Simulation summary

Task: estimate the DFT-r2SCAN result for F on O's site in amorphous Ga-Zn oxide (Ga:Zn = 1:5) (Fermi level at the conduction band minimum, against ½F2 and ½O2) (remark: a learned potential made the glass; not checked against measurements; some of its traps are shallow in r2SCAN, and may ionise in a larger cell).
Answer: standard deviation of the formation energy over sites, charge state -1 0.37 eV

Q: What does RPBE give for interfacial O at coincident Mo(110)/3C-SiC(111) (Si-terminated) (one solute per 0.84 nm² of interface, lattice-matched at 6:5 surface cells with a 19.5° twist, mismatch strain of 2.3% and 0.2% taken up by SiC) (remark: the same calculation in r2SCAN missed its lab check; an idealized interface, with no sites tried inside the SiC; includes a transfer of charge that parted faces wouldn't have)?
A: The change in ideal work of separation per segregant atom, Rice-Wang thermodynamic model, segregant on the SiC fracture surface (negative if embrittling) is -1.68 eV.

Q: What does PBEsol on rescaled r2SCAN geometries give for a freestanding 1.18-nm-thick (111)-oriented thin film of Al3Sc (space group No. 221) (slab of 5 atomic layers, ordered H adlayer (3.5 atoms/nm²) on the top surface, 300 K, transport along [10-1]) (remark: not checked against measurements)?
A: The ballistic conductance per unit width at E − E_F = -0.2 eV is 5.20 G₀/nm, the ballistic conductance per unit width at E − E_F = -0.1 eV is 4.70 G₀/nm, the ballistic conductance per unit width at E − E_F = +0.1 eV is 5.48 G₀/nm and the ballistic conductance per unit width at E − E_F = +0.2 eV is 5.44 G₀/nm.

Q: What does r2SCAN+rVV10 give for the reaction SnCl4 → SnCl3* + Cl* (opening one of the surface's Si-Si bonds) on Si(110) slab with one H adsorbed on each Si atom of the top layer (surface cell area 1.25 nm²) (remark: this method missed its lab check on barriers; a lower path may exist)?
A: The E_a from the adsorbed state is 2.20 eV and the energy of the transition state with respect to the separated reactants is 1.85 eV.

Task: estimate the HSE06 ΔSCF on r2SCAN+rVV10 geometries result for a C atom (bonded to 3 H and C; one of 4 alike) of intact adsorbed Si(OEt)4 on hydroxylated monoclinic HfO2(-111), with 2.3 terminal OH and 2.3 bridging OH per nm² (coverage 0.76 per nm²) (remark: not checked against measurements).
Answer: core-level C 1s binding-energy shift (relative to C bonded to 3 H and C in gaseous Si(OEt)4) -0.69 eV

Task: estimate the DFT-r2SCAN result for a Si dangling bond (backed by two Si and one Ge, a model of the Pb1 centre) near the interface of SiO2 on pseudomorphic Si0.75Ge0.25(001) with the in-plane lattice constant of Si (1.0 Å into the Si0.75Ge0.25 from interface 1, total charge 0, reaction: Si• + HF → Si-F + H) (remark: one path at one site in one model; a route with other bond changes is lower; an end point may not be fully relaxed; more than one step, with one saddle converged; not checked against measurements).
Answer: transition-state energy relative to the isolated neutral dangling bond and gas-phase HF 1.54 eV

Q: What does B2GP-PLYP-D3(BJ)//ωB97X-D3(BJ) give for CFCl⁻ formation by electron attachment to gas-phase CFCl2 with loss of a neutral chlorine atom (remark: not checked against measurements)?
A: The E_th (thermochemical, 0 K) is 1.46 eV.

Task: estimate the LAK on r2SCAN geometries result for an O atom (bonded to 1 In, 1 Ga and 2 Zn; 3.57 Å from the defect) at an O vacancy (charge +2; the missing O was bonded to 1 In, 1 Ga and 2 Zn; nearest metals Zn at 1.6 Å, In at 2.3 Å, Zn at 2.3 Å, Ga at 2.7 Å and In at 3.4 Å) in a-InGaZnO4 model prepared by cooling at 270 K/ps (remark: such values missed their lab check; a learned potential made the glass).
Answer: ¹⁷O C_Q 3.34 MHz

Task: estimate the r2SCAN+rVV10 result for the reaction MoCl5 → MoCl4* + Cl* at a full inhibitor layer of ethanol (bound by EtOH → C2H5O* + ½ H2; 6.7 per nm²) on clean (100) surface of TiN (surface cell area 1.78 nm²) (remark: an unconfirmed saddle).
Answer: partial charge of the reacting Ti atom at the transition state from Bader analysis 1.96 e, partial charge of the reacting Mo atom at the transition state from Bader analysis 1.76 e and partial charge of the reacting Cl atom at the transition state from Bader analysis -0.67 e

Task: estimate the DFT-r2SCAN result for As substituting for Si at the Σ9 (221)[1-10] symmetric tilt grain boundary in fluorite CoSi2 (substituting on the most compressed Si site, one solute atom per 1.27 nm²) (remark: not checked against measurements).
Answer: impurity segregation energy with respect to a substitutional lattice site in bulk CoSi2 (negative if bound) 0.06 eV

Q: What does HISS + one-dimensional multiphonon theory with HSE06 coupling give for a Mn_Zn center in B4 OZn (M_tot = 3 μ_B at q = +2, M_tot = 4 μ_B at q = +1) (remark: such values missed their lab check badly, and real capture can be far faster)?
A: The hole capture cross section by direct multiphonon emission at 300 K for the defect in charge state +1 is 1.4e-20 cm².

Task: estimate the HISS result for V_Si near the fully strained Si0.75Ge0.25/Si(001) heterointerface (3.4 Å into the Si0.75Ge0.25 from interface 1, site bonded to 4 Si) (remark: one site in one model; a nearby site is lower; a lower state of another sort isn't counted; the same calculation in HSE06 missed its lab check).
Answer: effective electron correlation energy, U_eff, of the defect in charge state +1 0.21 eV, effective electron correlation energy, U_eff, of the defect in charge state 0 0.75 eV and effective electron correlation energy, U_eff, of the defect in charge state -1 -0.37 eV